Calculated properties

Task: estimate the r2SCAN meta-GGA result for cubic AgAsO₃ (210) (F4̄3m).
Answer: surface energy 0.79 J/m2

Q: What does r2SCAN meta-GGA give for hexagonal FeMoN₂ (101̄0) (P6₃/mmc)?
A: The surface energy is 2.42 J/m2.

Task: estimate the r2SCAN meta-GGA result for rhombohedral Mg₃WO₆ (123̄2) (R3̄).
Answer: surface energy 1.17 J/m2

Task: estimate the r2SCAN meta-GGA result for the (10-11) surface of Ta2CP (P63/mmc).
Answer: surface energy 2.19 J/m2

Task: estimate the r2SCAN meta-GGA result for monoclinic LiCe₂AlV₄O₁₆ (001) (C2/m).
Answer: surface energy 0.30 J/m2

Task: estimate the r2SCAN meta-GGA result for the (001) surface of NaCa12Sn4SbTe18 (P4mm).
Answer: surface energy 0.31 J/m2

Q: What does r2SCAN meta-GGA give for tetragonal Sc₁₃Zr₃N₁₆ (001) (I4/mmm)?
A: The surface energy is 1.46 J/m2.

Q: What does r2SCAN meta-GGA give for tetragonal Ni₅CuGe₂ (213) (I4/mmm) (spin-unpolarized)?
A: The surface energy is 1.90 J/m2.

Task: estimate the r2SCAN+rVV10 result for the (100) surface of orthorhombic SiSe2 (Ibam).
Answer: surface energy 0.14 J/m2

Task: estimate the r2SCAN meta-GGA result for the (10-12) surface of YZr2 (P6/mmm).
Answer: surface energy 1.60 J/m2

Task: estimate the DFT (PBEsol) result for the (010) surface of Ca5YGe3 (Imm2).
Answer: surface energy 0.76 J/m2

Q: What does r2SCAN meta-GGA give for orthorhombic AlTiSbO₆ (001) (Pnc2) (remark: may be polar)?
A: The surface energy is 1.65 J/m2.